Calculated properties

Compound  Space group  Theory  Result
C9H4Cl3IO  #2  r2SCAN+rVV10  gap slope with pressure -105 meV/GPa; theoretical gap slope with log volume 1.11 eV; theoretical least direct gap slope with log volume 1.04 eV; hydrostatic bulk modulus 10.5 GPa
orthorhombic ReF6  -  r2SCAN+rVV10  effective density of valence states at 300 K 1.1e+21 per cm³; distance to the next valence band of its spin 0.00 eV
Ba2InGeSe5  #36  r2SCAN+rVV10  mean Bader basin volume (Ba) 26.7 Å³; mean Bader basin volume (In) 19.8 Å³; mean Bader basin volume (Ge) 18.0 Å³; mean Bader basin volume (Se) 33.6 Å³
Mn2OF3  #74  r2SCAN+U  effective density of valence states at 300 K 2e+20 per cm³; distance to the next valence band of its spin 0.31 eV; distance to the valence top of the other spin 1.93 eV